Simulation summary

| Formula | Symmetry | Method | Remark | Net magnetic moment [μB/atom] |
|---|---|---|---|---|
| SrCa₁₂Bi₄Se₂Br₁₀ | I4/mmm | r²SCAN | - | 0.0 |
| La₂Au₃Sn₅ | Cmc2₁ | r²SCAN | - | 0.0 |
| Li₁₀BaLa₄Al₄SiO₂₀ | Cm | HSE | - | 0.0 |
| WMo4Si3 | I4/mcm | r²SCAN | - | 0.0 |
| strontium orthostannate | Cmce | r²SCAN | - | 0.0 |
| MgHf16Ni31Al16 | I-43m | r²SCAN | - | 0.0 |
| Li₄Ag₅CuCd₄In₁₀S₂₄ | P4̄ | r2SCAN+rVV10 | - | 0.0 |
| ZnBeSe₂ | Pmn2₁ | HSEsol | - | 0.0 |
| Mg2Be3Te5 | P21 | r2SCAN+rVV10 | - | 0.0 |
| CaCe₃Co₄Si₄ | P4mm | r²SCAN | - | 0.0 |
| yttrium fluoroselenide | Cmcm | HSE | - | 0.0 |
| Mg₇Sn₉F₄₈ | R3̄ | r²SCAN | - | 0.0 |
| gallium telluride | R3̄m | r2SCAN+rVV10 | - | 0.0 |
| BiMgSbO6 | P42nm | r²SCAN | - | 0.0 |
| Cu₇Au₅ | C2/m | r2SCAN-L | - | 0.0 |
| CaTa2O4 | Pbcm | r²SCAN | - | 0.0 |
| Y₂Pt₅Ga₄ | Pnnm | r²SCAN | - | 0.0 |
| CaSnN2 | I41/amd | HSE | - | 0.0 |
| TiNb₂S₆ | P3m1 | r2SCAN+rVV10 | - | 0.0 |
| CHA-type silica | - | r2SCAN+rVV10 | - | 0.0 |
| Nb₅In | P4/mmm | r²SCAN | - | 0.0 |
| Cu2MgSiS4 | I-42m | r2SCAN+rVV10 | - | 0.0 |
| Ba8MgSc3Nb4O24 | Pm-3m | r²SCAN | the magnetic order is undecided | 0.0 |
| Sc2Hf14Ga5C10Br | P-6m2 | r²SCAN | - | 0.0 |